## tetragonal Ca2MgCu3As4 (calcium magnesium copper arsenide) (space group P-4m2)
r2SCAN results
states at the Fermi level: 0.13 per eV per atom